| formula | space group | theory | result |
|---|---|---|---|
| Ac2PuO6 | #58 | r²SCAN+U | sizes of spin moments (with spin-orbit coupling, Pu) 1.85 μB; net spin moment (with spin-orbit coupling) 1.88 μB per formula unit |
| TlMgCrF6 | Ima2 | r²SCAN+U | sizes of spin moments (with spin-orbit coupling, Cr) 2.39 μB |
| LaAg2PuO2Te2 | #99 | r2SCAN meta-GGA | sizes of spin moments (with spin-orbit coupling, Pu) 4.19 μB |
| UMo2O8 | #50 | r²SCAN+U | sizes of spin moments (with spin-orbit coupling, U) 0.85 μB; sizes of spin moments (with spin-orbit coupling, Mo) 0.19 μB |